Cs2HgSnTe4 (I-42m), Au substituting for Hg, 1 in 4 | DD-r²SCANH (remark: doubtful) | theoretical widest gap near the Fermi level: 0.668 eV | theoretical gap between filled and empty levels: 0.668 eV
Co2 Ni2 Ta3 Zr5 (No. 8) | PBEsol | density of states within about 0.4 eV of the Fermi level: 1.038 states/eV per atom | energy of mixing from Ta4CoNi and Zr4CoNi in the Cmme structure: 35.82 meV/atom